Simulation summary

r²SCAN with spin-orbit coupling run on Zn3BeSe4 in I-42m finished: CBM k-linear spin-splitting strength (r2SCAN+SOC) = 0.01 eV Å, relative weight of the Rashba component in the r2SCAN conduction-band-edge spin texture = 0.00 %, ΔE_valley (VBM, r2SCAN) = 0.000 meV
DFT-r2SCAN run on Pd12Cu6Ga (32-51) in R-3 finished: vacuum work function = 5.00 eV
r²SCAN+rVV10 run on Cs8Cu16V7MoSe32 in P1 (remark: the magnetic order is undecided) finished: net magnetic moment μ = 0.02 μB/atom
DFT-PBEsol run on Na2CuAs in Cmcm finished: area-weighted mean surface energy from the Wulff construction = 0.54 J/m2, area fraction of the dominant facet family in the Wulff shape = 39 %, flatness of the Wulff construction = 1.27, elongation of the Wulff polyhedron = 1.62, sphericity of the Wulff shape = 0.87, formation energy at a particle size of 5 nm = -0.241 eV/atom